First-principles data

Q: What does DFT-PBEsol give for a Mg_Zn center in antiperovskite ZnNi₃C (1-in-8 replacement)?
A: The substitution energy is -0.68 eV.

Task: estimate the SOGGA result for the (112̄0) face of Al₂NiPd₃Zr₂ (P3m1, No. 156) (10.5 Å slab).
Answer: vacuum work function 4.31 eV

Q: What does WC give for the (101) face of In₄Pt (P4/nbm, No. 125) (8.5 Å slab) (remark: doubtful: it includes the strain energy of another functional's geometry)?
A: The surface energy γ is 0.79 J/m^2.

Task: estimate the DFT-PBEsol result for a V_Cl× center in InHgTlCl₆ (P312, No. 149) (cell size N_atoms = 27).
Answer: net spin magnetic moment per cell 0.999 μ_B and highest spin magnetic moment among all atomic sites 0.361 μ_B

Q: What does SevenNet-0 (machine-learned potential) give for the (101̄0) face of Mn₃Hf₂Ge (P6₃/mmc, No. 194) (4.3 Å slab)?
A: The surface energy γ is 2.16 J/m^2.

Task: estimate the DFT-PBEsol result for the (100) face of Hg₅Se₂Te₃ (I4̄m2, No. 119) (9.0 Å slab).
Answer: calculated Eg^dir 0.459 eV

Task: estimate the optPBE-vdW result for the (110) face of CoMoNb₂ (Fm3̄m, No. 225) (6.6 Å slab).
Answer: magnetic moment 0.10 μB/atom

Task: estimate the DFT-r2SCAN result for a V_Au× center (next to 12 Au) in Au₇Pt (Fm3̄m, No. 225) (cell size N_atoms = 32).
Answer: mean outward NN displacement Δr around the defect -0.055 Å and largest host-atom relaxation distance 0.055 Å

Q: What does DFT-PBEsol give for a V_Si× center (site 4 of 4) in SnSi₄ (Imma, No. 74) (cell size N_atoms = 50) (remark: doubtful: it relaxed to a cell whose proportions differ from the given one's by over 8%)?
A: The calculated ε(lowest unoccupied) − ε(highest occupied) is 0.000 eV.

Q: What does HISS give for MgCoGe (P4/nmm)?
A: The calculated E_gap is 0.00 eV.

Q: What does SCAN+rVV10 give for the (001) face of CuPt₂ (I4/mmm, No. 139) (11.2 Å slab)?
A: The density of states within about 0.2 eV of the Fermi energy is 1.407 states/eV per atom.

Q: What does DFT-r2SCAN give for a Nᵢ× center in Cu₂Ag₃La₂ (C2/m, No. 12) (cell size N_atoms = 28)?
A: The largest host-atom relaxation distance is 0.149 Å.

Q: What does DFT-r2SCAN give for the (010) face of Hg₂CdSeTe₂ (Cmc2₁, No. 36) (3.9 Å slab)?
A: The ionization potential is 5.39 eV.

Task: estimate the DFT-PBEsol result for the (101) face of Zn₅Ag₄Pd (P4/mmm, No. 123) (12.1 Å slab).
Answer: density of states within about 0.2 eV of the Fermi energy 0.315 states/eV per atom

Task: estimate the HISS result for the (10-10) surface of Mn2Fe3Al4 (P-3m1) (3.5 Å film).
Answer: calculated E_gap 0.00 eV

Q: What does DFT-r2SCAN give for an As_Ga× center (next to 1 As and 3 Sb) in Ga₄InAs₂Sb₃ (Cm, No. 8) (relative to the pure elements, supercell of 30 atoms) (remark: doubtful: it includes the strain energy of another functional's geometry)?
A: The formation energy is 1.89 eV.

Q: What does WC give for Zr substituting for W (site 1 of 3) in Nb2W5C2N5 (P-6m2) (20% Zr)?
A: The density of states within about 0.4 eV of the Fermi energy is 0.291 states/eV per atom.

Task: estimate the DFT-HSE06 result for As substituting for Co (6-fold site) in Hf4Co7Ge6 (Im-3m) (1 in 14) (remark: doubtful: it includes the strain energy of another functional's geometry).
Answer: substitution energy -3.52 eV

Q: What does r2SCAN+D3(BJ) give for a Ga_In× center (site 4 of 4) in GaIn₄BAs₆ (P1, No. 1) (relative to the pure elements, supercell of 36 atoms) (remark: doubtful: it includes the strain energy of another functional's geometry)?
A: The formation energy is -0.22 eV.

Q: What does DFT-HSE06 give for the (110) face of InGeI₃ (Cmcm, No. 63) (8.3 Å slab)?
A: The surface energy γ is 0.06 J/m^2.

Task: estimate the DFT (LDA) result for the (100) face of stannite CdAg₂GeSe₄ (14.7 Å slab) (remark: doubtful: it includes the strain energy of another functional's geometry).
Answer: surface energy γ 0.65 J/m^2

Task: estimate the TASK result for an Y_Cu× center in CuNi₄Y₂P₃ (P4̄m2, No. 115) (cell size N_atoms = 40).
Answer: density of states within about 0.4 eV of the Fermi energy 0.451 states/eV per atom

Q: What does DFT-HSE06 give for the (001) face of Co₄LaB₄ (P4₂/n, No. 86) (3.8 Å slab)?
A: The vacuum work function is 4.16 eV.

Task: estimate the HSE06+D3(BJ) result for As₂SO (P1̄, No. 2).
Answer: maximum zone-centre phonon frequency ω_max of the modelled cell 663.7 cm^-1